Calculated properties

the reaction Ti(N(CH3)2)3(Cp)* → Ti(cyclo[CCHCHCHCH])(N(CH3)2)3* + H* on Si-terminated C54-TiSi2(111) precovered with 3.3 N(CH3)2 per nm² (lateral cell area: 1.82 nm²) was studied in harmonic transition-state theory on RPBE//rev-vdW-DF2 (remark: the barrier may be far too high, as the top wasn't joined to the reactant; no saddle, as the path falls straight to the products; may be too fast, as any rise to the separated fragments isn't counted; the reactant is unbound in this method, so this means little), where its log10 k_fwd (s⁻¹) at 200 °C equals -12.3, its log10 k_fwd (s⁻¹) at 300 °C equals -8.0 and its log10 k_fwd (s⁻¹) at 400 °C equals -4.9.

Within HISS, an O dangling bond with a single Si back neighbor near the interface of an amorphous SiO2 film on monolayer MoS2 (depth in a-SiO2 = 0.8 Å, relative to interface 2) (remark: one site in one model; shallow levels aren't counted; includes a wider rearrangement of the stack) is found to have a q_stable at EF = EV(monolayer MoS2) of 1 e and a ground-state defect charge q with εF at the monolayer MoS2 conduction-band minimum of -1 e.

Within RPBE//rev-vdW-DF2, adsorbed Si3H8 reacting with adsorbed Cl to give adsorbed SiH3SiH2SiH2 plus adsorbed HCl on the Si-terminated (10-12) surface of NbSi2 precovered with 9.1 Cl per nm² (lateral cell area: 1.53 nm²) (remark: the surface itself rearranges; an adsorbed state may be short-lived; it may split as it lands; the layer rearranges into a higher form than its reference, and a lower one may exist; the layer has a lower arrangement that the search missed; the barrier may be too high, as the path starts above the reactants' lowest state; the search may have missed a lower arrangement of the layer; may include a further rebuilding of the surface) is found to have a transition-state energy relative to the separately adsorbed reactants of 3.34 eV.

An O atom (neighbours Ga at 1.87 Å (which has 4 O), Ga at 1.97 Å (5 O), Ga at 1.99 Å (5 O)) in amorphous Ga2O3 (pristine, quenched model 1, 1 eV broadening, energies calibrated against the measured ZnO peak) was studied in r2SCAN with half a core hole (remark: not checked against measurements; a learned potential made the glass), where its σ_peak (O K-edge absorption, 1st of 3 peaks) equals 1.18 Mb, its O K-edge absorption cross section at the 2nd of 3 peaks equals 0.75 Mb and its O K-edge XANES peak cross-section (peak 3 of 3) equals 1.06 Mb.

CHC* dissociation to C2* + H* on the Ti5Si3(0001) surface exposing both Si and Ti was studied in rev-vdW-DF2 (remark: this method missed its lab check; the program warned about an electronic state), where its transition-state energy relative to the adsorbed reactant equals 1.30 eV.

Within DFT (r2SCAN), an O atom (bonded to 3 In and 1 Zn; 3.42 Å from the defect) at an O vacancy (charge 0; the missing O was bonded to 4 In; nearest metals In at 1.4 Å, In at 2.0 Å, In at 2.4 Å, In at 2.8 Å and Zn at 3.7 Å) in amorphous In-Zn oxide (In:Zn = 2:1) (remark: such values missed their lab check; a learned potential made the glass) is found to have a ¹⁷O NMR quadrupolar coupling parameter C_Q of -2.27 MHz and an asymmetry ηQ of the quadrupole coupling tensor of 0.53.

A C atom (in C12H33N4Zr; bonded to 3 H and N; one of 4 alike) of reacted Zr(NEtMe)4 (turned into C12H33N4Zr (with H from the slab, on Ga and O)) on amorphous InGaZnO4 with a surface OH density of 6.9 nm⁻² (at a coverage of 0.43/nm²) was studied in r2SCAN on r2SCAN+rVV10 geometries (remark: one small patch, and a learned potential made the glass; the surface is metastable, as it has a lower form; other products may be lower), where its Q_Bader of C (ground state) equals 0.34 e, its final-state Bader charge of C, including the core-hole charge equals -0.79 e, its increase in the adsorbate's Bader electron population with the core hole (an overestimate of the charge transfer) equals 0.13 and its max–min spread in initial-state C 1s chemical shifts among like atoms equals 0.55 eV.

Within rev-vdW-DF2, the dissociation of adsorbed AlI3 into adsorbed AlI2 and I on PF3-precovered Al/Co-terminated CoAl(110) (3.3 PF3/nm²) (lateral cell area: 0.91 nm²) (remark: this method missed its lab check on clean surfaces' barriers; the layer rearranges into a higher form than its reference, and a lower one may exist) is found to have an apparent activation barrier, referenced to the gas-phase reactant of -1.94 eV and a change in transition-state energy from the clean surface, with both energies relative to the gas of 1.49 eV.

Within DFT (r2SCAN), an O atom (bonded to 1 Ga and 3 Zn; 3.31 Å from the defect) at interstitial H (charge -1; as a hydroxyl; nearest metals Ga at 2.5 Å, Ga at 2.5 Å, Ga at 2.6 Å, Ga at 3.0 Å and Ga at 3.1 Å) in amorphous Ga-Zn-O with Ga:Zn = 2:1 (remark: not checked against measurements; a learned potential made the glass; metals trap two of the electrons; includes a lasting rearrangement of the glass; without the cell's charged background, about 0.2 eV higher per unit of positive charge; with the core hole its sign may differ) is found to have an initial-state O 1s core-level shift (CLS) from the mean O binding energy in the defect-free film of 0.09 eV and an initial-state contribution to the O 1s binding energy shift, referenced to the same atom with no defect present of -0.01 eV.

Within RPBE//rev-vdW-DF2, NH3* + F* → NH2* + HF* on Mo(321) (10.8 F/nm² precoverage) (lateral cell area: 1.11 nm²) (remark: not checked against measurements) is found to have a reaction energy with each species adsorbed separately of 0.46 eV.

an extra Ir atom in amorphous WO3 (charge +3, mean over cells) was studied in DFT (r2SCAN) (remark: not checked against measurements; a learned potential made the glass; a saddle is unconfirmed; the glass settles at the lowest site, which raises the barrier; may be too low, as a lower state was found; a lower path may be missing), where its energy barrier to migrate 10 Å from the most stable site equals 3.65 eV.

Within DFT (LDA), rutile TiO2 with 1 Bi for Ti and 1 F for O in 16 formula units (lowest arrangement found, stress-free, space group Fmm2, the ideal rutile cell's axes a ≤ b) (remark: not checked against measurements; the rutile cell can't hold a distortion that may lower it) is found to have a unit-cell dimension a of 4.596 angstrom, a cell parameter along the b axis of 4.596 angstrom, a unit-cell dimension c of 2.973 angstrom, a volume per formula unit of 31.39 Å^3 and a maximum absolute deviation of the lattice angles α, β, γ from 90° of 1.1 °.

Ce(C4H5NO4)(H2O)6⁺ (aq) (tricapped trigonal prismatic, doublet, ligand bound by 1 amine N and 2 carboxyl O; ligand, in any protonation state: L-aspartate) was studied in B3LYP-D4/C-PCM with no outer waters, where its harmonic wavenumber of the highest-frequency mode equals 3845 1/cm.

A Ga atom (bonded to 4 O; to 5 O without the defect; 2.40 Å from the defect) at an O vacancy (charge +2; the missing O was bonded to 1 In and 2 Ga; nearest metals In at 2.2 Å, Ga at 2.4 Å, Ga at 3.2 Å, In at 3.7 Å and Ga at 3.8 Å) in amorphous In-Ga-Zn oxide (In:Ga:Zn = 3:2:1) was studied in HSE06 on r2SCAN geometries (remark: such values missed their lab check; a learned potential made the glass), where its ⁷¹Ga QCC (C_Q) equals 23.4 MHz.

The etch step (*Ge)2(*SiH)Ge• + CH3Cl(g) → (*Ge)2(*SiH)GeCl + CH3(g) (the dangling bond taking Cl from CH3Cl) on (100)-oriented Si0.5Ge0.5 with a 2×1 surface whose dimer atoms each carry one H (1.22 nm² slab model) was studied in transition-state theory on HSE06-D3(BJ)//r2SCAN+rVV10 with a ωB97M-V cluster correction (remark: r2SCAN+rVV10 missed its lab check on barriers; one random arrangement of the alloy; semilocal DFT tends to lower or remove radicals' barriers), where its log10(r/s⁻¹) for barrier crossing per vacant site from the gas at 1 Torr and 25 °C equals -6.1, its log10(r/s⁻¹) for barrier crossing per vacant site from the gas at 1 Torr and 250 °C equals -1.8, its log10(r/s⁻¹) for barrier crossing per vacant site from the gas at 1 Torr and 600 °C equals 0.7, its log10 of the elementary-step rate constant in s⁻¹ from the adsorbed state at T = 25 °C equals -0.8, its log10 of the elementary-step rate constant in s⁻¹ from the adsorbed state at T = 250 °C equals 5.1 and its log10 of the elementary-step rate constant in s⁻¹ from the adsorbed state at T = 600 °C equals 8.2.

An O atom (bonded to 3 In and 1 Ga; 3.31 Å from the defect) at an O vacancy holding two H (charge 0; as two H on metals; the missing O was bonded to 1 In and 2 Zn; nearest metals Zn at 2.0 Å, In at 2.0 Å, Zn at 2.3 Å, In at 3.2 Å and Ga at 3.5 Å) in amorphous In-Ga-Zn oxide (In:Ga:Zn = 3:1:2) was studied in DFT (r2SCAN) (remark: not checked against measurements; a learned potential made the glass; with the core hole its sign may differ), where its initial-state O 1s core-level shift (CLS) from the mean O binding energy in the defect-free film equals 0.03 eV and its initial-state contribution to the O 1s binding energy shift, referenced to the same atom with no defect present equals -0.13 eV.